Simulation summary

formula & case & theory & remark & A$_{iso}$(⁸⁹Y) [MHz] & anisotropic ⁸⁹Y hyperfine parameter b (A∥ = a + 2b) [MHz] \\
\hline
cubic Y$_2$O$_3$ & complex of an interstitial H atom and F incorporated on the O sublattice (H$_{i}$–F$_{O}$), charge -1, spin 1/2, about C1 symmetry, nucleus: Y with 5 O at 2.20 to 2.34 Å and 1 F at 2.35 Å, with the most spin & PBEsol on HSE06 geometries & hardly checked against measurements for such a metal; the orbital term is left out, and may be large; the isotropic part lacks core polarization & -57.0 & -2.45 \\